## BeCd2Te3 (P3m1), +1.2% (0001) biaxial strain
PBEsol results
remark: without LO-TO splitting
ω_max(Γ): 470 cm-1

## SrAgLiGe2 (I-4m2)
PET-OMat-S (machine-learned potential) results
remark: without LO-TO splitting
ω_max(Γ): 317 cm-1

## TiSi3C4 (P3m1)
PET-OMAD-S (machine-learned potential) results
remark: without LO-TO splitting
ω_max(Γ): 855 cm-1

## Ti2MoCN2 (I4/mmm)
PBEsol results
remark: without LO-TO splitting
ω_max(Γ): 634 cm-1